First-principles data

| Crystal | Space group | System | Functional | Remark | E_f [eV] |
|---|---|---|---|---|---|
| CuNi3Sn2Sb | Cm, No. 8 | Ni_Sn^{0} (6-fold site), 35-atom cell, μ_i = μ_i(pure element) | PBEsol | - | 1.8 |
| La2Co3NiSi4 | P-4m2, No. 115 | V_Co^{0} (site 3 of 3), 30-atom cell, μ_i = μ_i(pure element) | r2SCAN | - | 1.5 |
| Hg2Zn2SeTe3 | P3m1 | neutral Hg vacancy (next to 1 Se and 3 Te), 32-atom cell, from the pure elements | HSE06 | doubtful: it includes the strain energy of another functional's geometry | 2.0 |
| Hf2TiS4Se2 | - | Se_S^{0} (next to 2 Hf and 1 Ti) in a sheet, 27-atom cell, μ_i = μ_i(pure element) | HSE06 | doubtful: it includes the strain energy of another functional's geometry | 0.3 |
| Ca2Cu4Zn3Al | P-4m2 | neutral Cu-on-Zn antisite (5-fold site), 30-atom cell, from the pure elements | SevenNet-l3i5 (machine-learned potential) | - | 0.4 |
| Sc6BiO12 | R-3, No. 148 | Ar_i^{0}, 38-atom cell, μ_i = μ_i(pure element) | PBEsol | doubtful: a reported test of magnetic order or of stability may not show what is said of it | 3.1 |
| SrNiSi2 | R3m, No. 160 | V_Sr^{0}, 32-atom cell, μ_i = μ_i(pure element) | PBEsol | - | 2.5 |
| Ba2Zr6O13 | C2/m | neutral Zr vacancy (site 2 of 3), 42-atom cell, from the pure elements | HSE06 | doubtful: it includes the strain energy of another functional's geometry | -0.3 |
| Ba2Au3InGa4 | P-4m2, No. 115 | V_Ba^{0}, 30-atom cell, μ_i = μ_i(pure element) | PET-OMat-S (machine-learned potential) | - | 2.9 |
| Pb7Se4Te3 | Immm | neutral H interstitial, 28-atom cell, from the pure elements | mBEEF | doubtful: it includes the strain energy of another functional's geometry | 1.4 |
| HfSnS3Te | Cm, No. 8 | Sn_S^{0} (site 2 of 6), 24-atom cell, μ_i = μ_i(pure element) | SevenNet-0 (machine-learned potential) | doubtful: it includes the strain energy of another functional's geometry | 0.7 |
| Ta3Mo3Al2C4 | P-3m1, No. 164 | V_Ta^{0} (3-fold site), 48-atom cell, μ_i = μ_i(pure element) | HSE06 | doubtful: it includes the strain energy of another functional's geometry | 3.3 |
| CdZn3S3Se | P3m1, No. 156 | Zn_Cd^{0} (next to 1 S and 3 Se), 48-atom cell, μ_i = μ_i(pure element) | r2SCAN | - | -0.5 |
| GaAl7As4Sb4 | R3m | neutral Ga-on-Sb antisite (site 1 of 4), 48-atom cell, from the pure elements | LDA | doubtful: it includes the strain energy of another functional's geometry | 1.8 |
| Hf3NbV8 | Cm, No. 8 | H_i^{0}, 36-atom cell, μ_i = μ_i(pure element) | MACE-MPA-0 (machine-learned potential) | - | -0.7 |
| Sr2PdCuAs2 | P-6m2 | neutral Cu-on-Pd antisite, 24-atom cell, from the pure elements | WC | doubtful: it includes the strain energy of another functional's geometry | 0.5 |
| RhPdCuAl | F-43m, No. 216 | Rh_Pd^{0}, 32-atom cell, μ_i = μ_i(pure element) | AM05 | doubtful: it includes the strain energy of another functional's geometry | 0.4 |
| Co2Al2Ge | P-3m1, No. 164 | Ge_Al^{0}, 30-atom cell, μ_i = μ_i(pure element) | AM05 | doubtful: it includes the strain energy of another functional's geometry | 0.1 |
| InGa2AlAs4 | Amm2 | neutral Ga-on-As antisite (next to 2 Ga and 2 In), 64-atom cell, from the pure elements | r2SCAN | - | 2.2 |
| Ti3Ni4Si4 | C2/m, No. 12 | V_Si^{0} (9-fold site), 33-atom cell, μ_i = μ_i(pure element) | optB88-vdW | doubtful: it includes the strain energy of another functional's geometry | 3.1 |
| HgZn2SeTe2 | P3m1 | neutral Hg-on-Zn antisite (site 4 of 4), 36-atom cell, from the pure elements | PBEsol | - | 0.6 |
| Ga8P5Sb3 | R3, No. 146 | V_Ga^{0} (next to 2 P and 2 Sb), 32-atom cell, μ_i = μ_i(pure element) | r2SCAN | - | 2.1 |
| ZrAuZn2 | F-43m, No. 216 | V_Zn^{0} (next to 4 Zn and 4 Zr), 32-atom cell, μ_i = μ_i(pure element) | r2SCAN | - | -0.1 |
| Sr2Al7Si | P-4m2, No. 115 | Sr_i^{0}, 40-atom cell, μ_i = μ_i(pure element) | rMS-RPBEl | doubtful: it includes the strain energy of another functional's geometry | 4.3 |
| SrTi2O5 | C2, No. 5 | V_Ti^{0} (site 1 of 3), 48-atom cell, μ_i = μ_i(pure element) | HSE06 | - | 12.4 |
| Fe6CoPtNi4 | Cm, No. 8 | Pt_Ni^{0} (site 1 of 4), 36-atom cell, μ_i = μ_i(pure element) | r2SCAN | - | -0.5 |
| BaMgPdZn | R3m, No. 160 | V_Ba^{0}, 32-atom cell, μ_i = μ_i(pure element) | PBEsol | - | 2.5 |
| Sr3Ag2Ga7 | C2/m, No. 12 | V_Sr^{0} (20-fold site), 36-atom cell, μ_i = μ_i(pure element) | HSE06 | doubtful: it includes the strain energy of another functional's geometry | 2.3 |
| HfTiMoPd | P4mm | neutral Hf-on-Pd antisite, 32-atom cell, from the pure elements | r2SCAN | - | 2.2 |
| CaTi2Ir2 | I4/mmm | neutral Ir interstitial, 25-atom cell, from the pure elements | vdW-DF-C09 | doubtful: it includes the strain energy of another functional's geometry | 0.8 |
| GaB4P5 | R3m, No. 160 | Li_i^{0}, 30-atom cell, μ_i = μ_i(pure element) | r2SCAN+D3(BJ) | - | 1.1 |
| TaWSi4 | C2/m | neutral Si vacancy (next to 5 Si, 2 Ta and 3 W), 36-atom cell, from the pure elements | r2SCAN-L | doubtful: it includes the strain energy of another functional's geometry | 2.4 |